(11-20) In3P2As surface (P3m1, No. 156), slab thickness = 8.3 Å by revPBE+D3(BJ) -> electron affinity χ 3.71 eV